First-principles data

Compound & System & Theory & Remark & Result \\
\hline
Ru substituting for Al at the coincidence interface of NiAl(110) with Ru(0001) & one solute per 0.93 nm² of interface, lattice-matched at 8:15 surface cells with a 30° twist, mismatch strain of -0.2% and -2.2% taken up by Ru & PBEsol & not checked against measurements; an idealized interface, with no sites tried inside the Ru & segregation energy at the most stable site, relative to a substitutional site in bulk NiAl (negative = favorable segregation) -0.29 eV \\
Ru occupying Al sites at the coincidence-lattice interface of NiAl(110) against Si-terminated SiC(111) of the 3C polytype & one solute atom per 1.16 nm², with SiC strained 1.4% and -0.6% to fit a 10:14 surface-cell match at 10.9° rotation & PBEsol & not checked against measurements; an idealized interface, with no sites tried inside the SiC & segregation energy at the most stable site, relative to a substitutional site in bulk NiAl (negative = favorable segregation) -0.78 eV \\
Mg substituting for Ni at the Σ3 (111)[1-10] symmetric tilt grain boundary in CsCl-type NiAl & substituting for Ni 1.2 Å from the boundary plane, one solute atom per 0.57 nm² & r²SCAN & not checked against measurements & segregation energy relative to a substitutional site in bulk NiAl (negative = favorable segregation) -0.24 eV \\
Si substituting for Ni at the coincidence interface of NiAl(110) with N-terminated wurtzite AlN(000-1) & one solute atom per 0.93 nm², matched at 8:11 surface cells, rotated by 12.4°, AlN strained by 3.7% and -2.7% & RPBE & not checked against measurements; an idealized interface, with no sites tried inside the AlN & segregation energy at the most stable site, relative to a substitutional site in bulk NiAl (negative = favorable segregation) -2.20 eV \\
Co replacing Ni at the coincidence heterointerface of NiAl(110) and the Ta-terminated (0001) face of WC-prototype TaN & on the most open Ni position, 1 solute per 1.51 nm², 13:20 surface-cell ratio, 16.1° in-plane rotation, TaN under 1.5% and -0.6% strain & r²SCAN & not checked against measurements; an idealized interface, with no sites tried inside the TaN & segregation energy relative to a substitutional site in bulk NiAl (negative = favorable segregation) 0.03 eV \\
substitutional Ru on Ni sites at the NiAl(110)/O-terminated α-quartz SiO$_{2}$(0001) coincidence interface & on the most open Ni position, 1 solute per 1.74 nm², 15:8 surface-cell ratio, 30° in-plane rotation, SiO$_{2}$ under 2.9% and 0.8% strain & r²SCAN & not checked against measurements; an idealized interface, with no sites tried inside the SiO2; the partner has distorted & segregation energy relative to a substitutional site in bulk NiAl (negative = favorable segregation) 0.20 eV \\
P replacing Ni at the coincidence-site interface joining the (110) face of NiAl to a graphene bilayer & substitutional solute, most compressed Ni site, 1.04 nm² of interface per solute atom, 9:20 commensurate surface cells, in-plane rotation 30°, graphene strained 0.8% and -1.2% & r²SCAN+rVV10 & not checked against measurements; an idealized interface, with no sites tried inside the graphene & segregation energy relative to a substitutional site in bulk NiAl (negative = favorable segregation) -0.65 eV \\